* cubic Pb2MnTeO6 (No. 225): r²SCAN (remark: not the ground state) atomic volume 13.2 Å3/atom
* monoclinic Au2Ge2BiSb (No. 6), +1% uniaxial strain along [001]: HSE06 (remark: doubtful: it relaxed to a cell whose proportions differ from the given one's by over 8%) computed energy gap 0.00 eV
* cubic Sr4Po3S (No. 221): r²SCAN+D3(BJ)-ATM atomic volume 36.8 Å3/atom
* orthorhombic ordered In0.5Ga0.5BN2 (No. 38), +1.2% uniaxial strain along [010]: DD-RSH-CAM computed energy gap 3.51 eV
* orthorhombic Ag2SnSSe2 (No. 36): r²SCAN unit-cell parameter a 12.66 Å, lattice parameter b 7.353 Å, c lattice constant 6.855 Å, density 5.457 g/cc, mean nearest-neighbor separation 2.520 Å, average distance from Se to its 4 nearest neighbors 2.622 Å
* rhombohedral NiSnF6 (No. 148), at 5 GPa: MACE-MPA-0 (machine-learned potential) lowest zone-center optical phonon frequency (negative if imaginary) 164.2 cm⁻¹
* tetragonal GeZr3O8 (No. 121): PBEsol ΔH_f -3.08 eV per atom
* trigonal dimagnesium titanate (No. 164), +1.5% shear strain between [1-100] and [0001]: r²SCAN mean nearest-neighbor separation 1.885 Å, shortest Mg–neighbor distance in the first coordination shell 1.991 Å, distance from magnesium to the furthest atom in its first coordination sphere 2.225 Å
* triclinic Se5S3 (No. 1), at 8 GPa: HSE06+D3 unit-cell parameter a 4.991 Å, lattice parameter b 6.381 Å, c lattice constant 6.414 Å, density 4.836 g/cc, mean nearest-neighbor separation 2.149 Å, shortest S–neighbor distance in the first coordination shell 2.114 Å
* Pb2ZnO2I2 (C2/m): HSE06+BSE refractive index n at 589 nm with electron-hole interaction 2.829
* L12 ZrPt3: revTPSS electronic DOS in a window of about ±0.2 eV centered on the Fermi energy 0.164 states/eV per atom, avg. Fermi velocity v_F 3.825 10⁵ m/s
* trigonal VTa3CN3 (No. 156): r²SCAN electronic DOS in a window of about ±0.2 eV centered on the Fermi energy 0.408 states/eV per atom
* monoclinic ordered In0.5Ga0.5P0.25Sb0.25As0.5 (No. 6), on the lattice of In2Al2PSbAs2: PBEsol lowest zone-center optical phonon frequency (negative if imaginary) 49.37 cm⁻¹
* W2AuPd3 (Pmm2): PET-MAD-S 1.6 (machine-learned potential) Hill shear modulus 92.76 GPa, isotropic Young's modulus in the Voigt–Reuss–Hill (VRH) scheme 245.5 GPa, Poisson's ratio (Voigt–Reuss–Hill average) 0.323, isotropic aggregate V_P 4.715 km s⁻¹, S-wave velocity of the polycrystalline material 2.409 km s⁻¹, θ_D from the mean sound velocity 323.6 K
* tetragonal TiVC (No. 129): HSE06 computed energy gap 0.00 eV
* tetragonal MgMnPt4Au2N2 (No. 139): HSE06 (remark: not the ground state) magnetic moment per atom 0.40 Bohr magnetons per atom
* YLu2F3Br6 (C2/m), +1% uniaxial strain along [001], other dimensions held: r²SCAN+D3(BJ) E_strained − E_unstrained 0.492 meV per atom, uniaxial stress σ (positive in tension) 0.570 GPa
* ZnHgSTe (Pmm2): SOGGA ΔH_f -0.32 eV per atom
* trigonal Mg4HgZnO6 (No. 164): SevenNet-0+D3(BJ) (machine-learned potential) (remark: without LO-TO splitting) highest phonon wavenumber at q = 0 (without LO–TO splitting) 607 cm⁻¹
* rhombohedral SnGe2C5 (No. 160): SevenNet-l3i5 (machine-learned potential) lowest zone-center optical phonon frequency (negative if imaginary) 78.06 cm⁻¹
* monoclinic Sr3Al2As4 (No. 15): PET-OMat-S (machine-learned potential) atomic volume 27.5 Å3/atom
* orthorhombic MnFeSi8 (No. 65): PBEsol electronic DOS in a window of about ±0.4 eV centered on the Fermi energy 0.454 states/eV per atom, spin polarisation near the Fermi level -5.07 %, Hill shear modulus 80.52 GPa, isotropic Young's modulus in the Voigt–Reuss–Hill (VRH) scheme 204.9 GPa, Γ-point frequency of the computational cell's topmost phonon branch 446.2 cm⁻¹, largest local spin magnetic moment μ_spin 0.283 μB
* MoSnO4 (P213), +3% biaxial strain in the (001) plane: DD-RSH-CAM computed energy gap 4.95 eV
* monoclinic Cs2SrGe2Se2S2 (No. 12): PBEsol lowest zone-center optical phonon frequency (negative if imaginary) 33.64 cm⁻¹